Simulation summary

HfZrO4 (hafnium zirconate) (space group Pc), defect pair of substitutional yttrium on the hafnium site and substitutional lanthanum on the hafnium site (Y_Hf–La_Hf), polar orthorhombic phase, Hf and Zr in alternate (001) planes, charge -1, spin 1/2, about C1 symmetry, nucleus: Hf with 7 O at 2.05 to 2.19 Å, 3.12 Å from the atom with the most spin
functional: r2SCAN on HSE06 geometries
remark: this charge is never the stable one; the isotropic part lacks core polarization
isotropic ¹⁷⁷Hf hyperfine coupling a: -8.28 MHz
axial ¹⁷⁷Hf hyperfine coupling b (A∥ = a + 2b): -0.28 MHz

amorphous oxide with a metal composition of In:Ga:Zn = 1:4:1, O atom (bonded to 1 In and 2 Ga; 2.95 Å from the defect) at an O vacancy with one H 2.0 Å away (charge -1; as H on metal; the missing O was bonded to 1 In and 2 Ga; the metals nearest to the vacant site are Ga at 1.5 Å, In at 1.6 Å, Ga at 2.3 Å, Ga at 3.3 Å and Zn at 3.6 Å)
functional: r2SCAN
remark: such values missed their lab check; a learned potential made the glass; metals trap two of the electrons, and in HSE06 such forms are almost never as stable as charge +1
quadrupole coupling C_Q of ¹⁷O: 6.15 MHz
field-gradient asymmetry η: 0.44